Computed values

ScZr2Au6 (space group C2/m), (100) surface, 8.6 Å film by HSE12s → work function 3.7 eV